DFT results

Cu with native oxide, represented by Cu$_2$O(100) bearing 5.6 bridging OH/nm², compared to a-SiO$_2$ bearing 4.1 OH/nm², initial uptake of HfI4 with no inhibitor, p$_{precursor}$ = 10 Pa / transition-state theory on rev-vdW-DF2//r2SCAN+rVV10 (no better than guessing on published processes) (remark: this method missed its lab check on sticking probabilities; first steps on ideal surfaces, not a film's selectivity; one patch of a glass that a learned potential made; the reference surface relaxed to a lower form; the slab has a lower form; this approach missed its lab check on selectivity; uptake on oxidised Cu may be too high) / log₁₀ of the uptake-rate ratio of oxidized Cu to SiO$_2$ at 150 °C: 0.0 / log₁₀ of the uptake-rate ratio of oxidized Cu to SiO$_2$ at 250 °C: 0.0 / log₁₀ of the uptake-rate ratio of oxidized Cu to SiO$_2$ at 350 °C: 0.1